Within LAK on r²SCAN geometries, an O atom (bonded to 1 Ga and 2 Zn; 3.00 Å from the defect) at an O vacancy holding one H (charge +1; as H on metal; the missing O was bonded to 1 In, 1 Ga and 2 Zn; nearest metals Zn at 2.1 Å, Ga at 2.1 Å, In at 2.1 Å, Zn at 2.3 Å and Zn at 3.3 Å) in am-InGaZnO4 (remark: such values missed their lab check; a learned potential made the glass; the sign means little, as η is near 1) is found to have a C_Q(¹⁷O) of -3.22 MHz.

an antiparallel bilayer of boron phosphide on MoS2 midway between AbA Ba and AbA Cb stacking (sites labeled bottom to top, uppercase for anions and lowercase for cations, strained to the same lattice parameter) was studied in RPA@PBEsol on r²SCAN+rVV10 geometries (remark: not checked against measurements; sensitive to the layer spacing, which this method didn't relax), where its energy relative to AbA Ba stacking equals -4.65 meV per unit cell.

Within PBE0-D3(BJ)/SMD//B3LYP-D4 with 12 explicit outer waters, the reaction [Ni(H2O)6]²⁺ + CH4N2O ⇌ [Ni(CH4N2O)(H2O)5]²⁺ + H2O in aqueous solution (ligand, in any protonation state: urea) (remark: the same calculation in ωB97M-V/SMD missed its lab check; the method's mean absolute error on like measurements is 2.2 log units; a structure keeps a stray imaginary mode) is found to have a log10 of the stability constant at 25 °C of 1.4.

Within DFT-HSE06, interstitial H in zinc-blende GeSi (F-43m) is found to have a (+1/-1) transition level above the valence band of 0.50 eV and a (+1/-1) transition level below the conduction band of 0.60 eV.

Within r²SCAN with HSE06 band edges, a substitutional carbon impurity at the sulfur site (C(S)) in zinc-blende cadmium sulphide (remark: a further charge may be stable) is found to have a highest stable charge q of 0.00 e.

Within RPBE//rev-vdW-DF2, SiF* on Si-terminated Mo5Si3(110) (remark: the same calculation in rev-vdW-DF2 missed its lab check) is found to have a formation energy taking HF(g), SiH4(g) and H2(g) as reference states of -1.20 eV.

A substitutional titanium impurity at the hafnium site (Ti(Hf)) in ordered Hf0.5Zr0.5O2 (Pc) (polar orthorhombic phase, Hf and Zr in alternate (001) planes, charge -1, spin 1/2, about C1 symmetry, nucleus: O with 1 Ti at 2.03 Å and 2 Zr at 2.03 to 2.15 Å, 2.03 Å from the atom with the most spin) was studied in DFT-HSE06, where its net p-electron spin within the atom's projector augmented-wave sphere equals -0.009 electrons.

Within HSE06 (partly with r²SCAN force constants) + T-matrix, a substitutional chlorine impurity at the nitrogen site (Cl(N)) in c-boron nitride (q = +2) (remark: not checked against measurements; the defect's scattering is probably a little low; a weak resonance can come from the cell's size; from a small supercell, whose images affect the defect strongly) is found to have a resonance frequency for phonon scattering of 11 THz.